Calculated properties

compound; system; method; remark; est. post-escape outward K.E. of HfF2O (recoil energy 22.85 eV) [eV]; est. post-escape outward K.E. of HfF2O (recoil energy 24.45 eV) [eV]; est. post-escape outward K.E. of HfF2O (recoil energy 36.24 eV) [eV]
hydroxylated monoclinic HfO2(-111) surface (terminal OH 2.3 nm⁻², bridging OH 2.3 nm⁻²) after OH-to-F substitution of 4.6 nm⁻²; recoil ejection of Hf from the surface, outward normal recoil of Hf (5 Hf-O, 2 Hf-F surface bonds, depth 1.19 Å below the top atom), cell area 1.31 nm², 0 K; r²SCAN molecular dynamics; not checked against measurements; 0.75; 3.15; 12.52